Calculated properties

Compound & Space group & observed & Theory & Result \\
\hline
orthorhombic CsH3 & #63 & - & r2SCAN shifted to the HSE06 gap & index of refraction along a at a wavelength of 589 nm 1.76; real part of the refractive index for E ∥ b at 589 nm 1.66; refractive index along the c axis at 589 nm 1.63 \\
monoclinic Na3In2GaO6 & #12 & - & r2SCAN shifted to the HSE06 gap & index of refraction at 589 nm for light polarized perpendicular to the ab-plane 1.81; index of refraction along a at a wavelength of 589 nm 1.90; real part of the refractive index for E ∥ b at 589 nm 1.90 \\
Tl2UO2F4 & C2/m & - & r2SCAN+rVV10 shifted to the HSE06 gap & refractive index n for 589 nm light polarised at 32° to the c axis 1.83; real part of the refractive index for E ∥ b at 589 nm 1.85; refractive index at 589 nm in a direction 35° from the a axis 2.00 \\
orthorhombic MnGeF4 & #31 & - & r2SCAN+U shifted to the HSE06 gap & index of refraction along a at a wavelength of 589 nm 1.64; real part of the refractive index for E ∥ b at 589 nm 1.60; refractive index along the c axis at 589 nm 1.64 \\
monoclinic C12H15N3O7S & #4 & - & r2SCAN+rVV10 shifted to the HSE06 gap & index of refraction along a at a wavelength of 589 nm 1.60; real part of the refractive index for E ∥ b at 589 nm 1.91; index of refraction at 589 nm for light polarized perpendicular to the ab-plane 1.99 \\
monoclinic RbCO2N5 & #9 & - & r2SCAN shifted to the HSE06 gap & refractive index n for 589 nm light polarised at 11° to the c axis 1.60; real part of the refractive index for E ∥ b at 589 nm 1.74; refractive index at 589 nm in a direction 15° from the a axis 1.83 \\
monoclinic RbNaHfS3 & #15 & - & r2SCAN+rVV10 shifted to the HSE06 gap & refractive index at 589 nm in a direction 22° from the a axis 2.11; real part of the refractive index for E ∥ b at 589 nm 2.24; refractive index n for 589 nm light polarised at 11° to the c axis 2.31 \\
rhombohedral IrSe2F & #160 & - & r2SCAN shifted to the HSE06 gap + SOC & ordinary refractive index at 589 nm 3.87; refractive index along the c axis at 589 nm 2.76 \\
tetragonal RbKCa2As2 & #99 & - & r2SCAN+rVV10 shifted to the HSE06 gap & ordinary refractive index at 589 nm 2.70; refractive index along the c axis at 589 nm 2.67 \\
monoclinic BaSO4 (barium sulphate) & #14 & BaSO4 (baryte, Pnma): refractive index = 1.648 (at 589.3 nm, birefringent) & r2SCAN shifted to the HSE06 gap & real part of the refractive index for E ∥ b at 589 nm 1.64; refractive index (589 nm, nearly ⊥ ab plane) 1.65; refractive index at 589 nm in a direction 6° from the a axis 1.67 \\
monoclinic SrICl & #11 & - & r2SCAN shifted to the HSE06 gap + SOC & refractive index (589 nm, nearly ⊥ ab plane) 1.84; real part of the refractive index for E ∥ b at 589 nm 1.84; refractive index at 589 nm in a direction 4° from the a axis 1.88 \\
orthorhombic SrCeO3 (strontium cerium oxide) & #62 & - & r2SCAN shifted to the HSE06 gap & index of refraction along a at a wavelength of 589 nm 2.09; real part of the refractive index for E ∥ b at 589 nm 2.07; refractive index along the c axis at 589 nm 2.09 \\
rhombohedral ZrTiF6 & #166 & - & r2SCAN+U shifted to the HSE06 gap & ordinary refractive index at 589 nm 3.05; refractive index along the c axis at 589 nm 2.97 \\
Hf2ZrS6 & C2/m & - & r2SCAN+rVV10 shifted to the HSE06 gap & refractive index n for 589 nm light polarised at 35° to the c axis 2.72; real part of the refractive index for E ∥ b at 589 nm 3.32; refractive index at 589 nm in a direction 49° from the a axis 3.33 \\
tetragonal SrSbS2F & #129 & - & r2SCAN+rVV10 shifted to the HSE06 gap & ordinary refractive index at 589 nm 2.01; refractive index along the c axis at 589 nm 2.71 \\
orthorhombic MnF2 (manganese difluoride) & #60 & MnF2 (P42/mnm): refractive index = 1.472 (at 589 nm, in the basal plane), refractive index = 1.501 (at 589 nm, along c) & r2SCAN+U shifted to the HSE06 gap & index of refraction along a at a wavelength of 589 nm 1.52; real part of the refractive index for E ∥ b at 589 nm 1.51; refractive index along the c axis at 589 nm 1.52 \\
monoclinic Cs2WCl2F4 & #12 & - & r2SCAN+U+rVV10 shifted to the HSE06 gap & refractive index n for 589 nm light polarised at 30° to the c axis 1.67; real part of the refractive index for E ∥ b at 589 nm 1.69; refractive index at 589 nm in a direction 27° from the a axis 1.79 \\
TmCoO3 & Pnma & - & r2SCAN+U shifted to the HSE06 gap & index of refraction along a at a wavelength of 589 nm 2.48; real part of the refractive index for E ∥ b at 589 nm 2.42; refractive index along the c axis at 589 nm 2.42 \\
rhombohedral Sr2AgO2Cl & #166 & - & r2SCAN shifted to the HSE06 gap & ordinary refractive index at 589 nm 1.93; refractive index along the c axis at 589 nm 1.90 \\
orthorhombic RbAuThSe3 & #63 & - & r2SCAN+rVV10 shifted to the HSE06 gap & index of refraction along a at a wavelength of 589 nm 2.84; real part of the refractive index for E ∥ b at 589 nm 2.56; refractive index along the c axis at 589 nm 2.84 \\
KCuCoCl5 & C2/c & - & r2SCAN+U+rVV10 shifted to the HSE06 gap & refractive index at 589 nm nearly parallel to a* 1.78; real part of the refractive index for E ∥ b at 589 nm 1.96; refractive index n for 589 nm light polarised at 4° to the c axis 2.31 \\
monoclinic CrPSeS3 & #12 & - & r2SCAN+rVV10 shifted to the HSE06 gap & index of refraction at 589 nm for light polarized perpendicular to the ab-plane 2.62; real part of the refractive index for E ∥ b at 589 nm 3.12; index of refraction along a at a wavelength of 589 nm 3.16 \\
monoclinic Cm4TiO4Se4 & #12 & - & r2SCAN shifted to the HSE06 gap & real part of the refractive index for E ∥ b at 589 nm 2.09; refractive index along the c axis at 589 nm 2.68; index of refraction for 589 nm light polarized perpendicular to the bc-plane 2.77 \\
alpha-Mg2P2O7 & P21/c & refractive index = 1.602 & r2SCAN shifted to the HSE06 gap & refractive index (589 nm, nearly ⊥ ab plane) 1.60; refractive index at 589 nm in a direction 6° from the a axis 1.61; real part of the refractive index for E ∥ b at 589 nm 1.61 \\